DFT results

With HSE06 ΔSCF on r2SCAN+rVV10 geometries, we obtain for a surface Si atom (bonded to H, Si and 2 Ge; 1.6 Å below the adsorbate-free surface's top heavy atom) beside reacted SiHMe3 (split into C3H10OSi (with OH from the slab, with no bond to the surface) and H (on Si)) on OH/H-terminated Si0.5Ge0.5(100) (OH on Si and H on Ge of each dimer, alternating sides along the row) (at a coverage of 0.82/nm²) (remark: its lab check passed, but had no case like this; one random arrangement of the alloy; other products may be lower) a core-level Si 2p3/2 binding energy (from the vacuum level of the adsorbate-free surface, calibrated to one measured line) of 103.89 eV and a core-level Si 2p3/2 binding-energy shift (relative to the substrate's own line) of 0.16 eV.

Calculations on a surface Si atom (bonded to 3 N, and to C of the adsorbate; 0.2 Å below the adsorbate-free surface's top heavy atom; one of 3 alike) beside reacted AlEt3 (split into Al (on N) and 3 × C2H5 (on Si)) on bare β-Si3N4 (0001) surface (at a coverage of 0.67/nm²) with r2SCAN ΔSCF on r2SCAN+rVV10 geometries (remark: its lab check passed, but had no case like this; the surface is metastable, as it has a lower form; other products may be lower) yield a core-level Si 2p3/2 binding energy (from the vacuum level of the adsorbate-free surface, calibrated to one measured line) of 106.96 eV, a core-level Si 2p3/2 binding-energy shift (relative to the substrate's own line) of 0.15 eV, an initial-state part of the Si 2p3/2 shift (relative to the substrate's own line) of 0.18 eV and a final-state (screening) part of the Si 2p3/2 shift (relative to the substrate's own line) of -0.03 eV.

Calculations on a surface Si atom (bonded to 2 Si, and to C of the adsorbate; 0.3 Å above the adsorbate-free surface's top heavy atom) beside intact adsorbed pyridine on bare Si(111), with adatoms and rest atoms (2×2) (coverage 0.65 per nm²) with HSE06 ΔSCF on r2SCAN+rVV10 geometries (remark: the real surface's full reconstruction is left out) yield a core-level Si 2p3/2 binding energy (from the vacuum level of the adsorbate-free surface, calibrated to one measured line) of 104.44 eV and a core-level Si 2p3/2 binding-energy shift (relative to the substrate's own line) of 0.33 eV.

Calculations on a Si atom (in C4H12NO3Si; bonded to H, O and N, and to O of the surface) of the adsorbed product of the step O-SiH2(NHtBu)* + O3 → O-SiH(NHtBu)(OOOH)* (earlier: SiH2(NHtBu)2 binds at O-H and loses NHtBu as tBuNH2) on α-cristobalite SiO2(101) with 4.9 single silanols per nm² (coverage 0.61 per nm²) with r2SCAN ΔSCF on r2SCAN+rVV10 geometries (remark: its lab check passed, but had no case like this; the product may have lower forms) yield a core-level Si 2p3/2 binding energy (from the vacuum level of the adsorbate-free surface, calibrated to one measured line) of 107.85 eV, a core-level Si 2p3/2 binding-energy shift (relative to the substrate's own line) of -0.79 eV, an initial-state part of the Si 2p3/2 shift (relative to the substrate's own line) of -0.61 eV and a final-state (screening) part of the Si 2p3/2 shift (relative to the substrate's own line) of -0.18 eV.

Calculations on a Si atom (in SiH2; bonded to 2 H, and to 2 Si and 2 Ti of the surface) of reacted SiH3Cl (split into SiH3 (on Si and Ti) and Cl (on Ti)) on bare (001) surface of C54-TiSi2 (at a coverage of 0.64/nm²) with r2SCAN ΔSCF on r2SCAN+rVV10 geometries (remark: its lab check passed, but had no case like this; the thin slab distorts; the surface is metastable, as it has a lower form; other products may be lower) yield a core-level Si 2p3/2 binding energy (from the Fermi level, calibrated to one measured line) of 99.99 eV, a core-level Si 2p3/2 binding-energy shift (relative to the substrate's own line) of 1.02 eV, an initial-state part of the Si 2p3/2 shift (relative to the substrate's own line) of 0.60 eV and a final-state (screening) part of the Si 2p3/2 shift (relative to the substrate's own line) of 0.42 eV.

Calculations on a Si atom (in Cl3Si; bonded to 3 Cl, and to O of the surface) of the adsorbed product of the step SiCl4 → SiCl3* + Cl* on bare monoclinic HfO2(-111) (coverage 0.76 per nm²) with r2SCAN ΔSCF on r2SCAN+rVV10 geometries (remark: its lab check passed, but had no case like this; the product may have lower forms) yield a core-level Si 2p3/2 binding energy (from the vacuum level of the adsorbate-free surface, calibrated to one measured line) of 108.82 eV.